* bare m-HfO₂(001) surface, surface Hf atom (bonded to 5 O, and to O of the adsorbate; 0.8 Å below the adsorbate-free surface's top heavy atom; one of 2 alike) beside intact adsorbed O3, adsorbate coverage of 0.95 per nm²: r²SCAN ΔSCF on r²SCAN+rVV10 geometries (remark: its lab check passed, but had no case like this; the surface is metastable, as it has a lower form; its calibration, in a metal, may not carry over; at best metastable, as a reacted form is lower; a bond of the surface opens; less sure for a transition metal in a compound) binding energy Eb of the hafnium 4f7/2 level with respect to the vacuum level of the surface without adsorbates (calibrated to one measured line) 22.12 eV